compound  space group  case  method  remark  result
Ti4SnTe8  F-43m, cubic  (001) surface, 11.2 Å film  r2SCAN  doubtful  surface energy per unit area 0.19 J/m²
MnFeCoPd  P4mm, tetragonal  (110) surface, 3.8 Å film  PBEsol  -  calculated band-gap energy 0.00 eV